Within r²SCAN+rVV10, Rh(111) slab, initially bare, with O surface coverage of 5.4 atoms per square nanometre (surface unit cell of 0.75 nm²) (remark: from a provisional projection; r2SCAN+rVV10's magnetism here may be an artefact) is found to have a mean ICOHP in the starting surface of the rhodium–rhodium back bonds that remain intact, surface Rh subsequently bonded to 1 added O of -1.27 eV and an avg. ICOHP (Rh–Rh back bonds, intact), after modification, surface Rh bound to 1 added O of -1.12 eV.